First-principles data

* PaTiCl₆ (space group C2/m, no. 12): r2SCAN+U+rVV10 occupied Cl 3p band center relative to the valence band maximum -4.30 eV
* Cu₂SiTe₂Se (space group Cmc2₁, no. 36): r2SCAN meta-GGA occupied Te 5p band center relative to the valence band maximum -3.37 eV, 4p orbital population per Se atom (occupied states) 4.5, occupied Se 4p band center relative to the valence band maximum -4.76 eV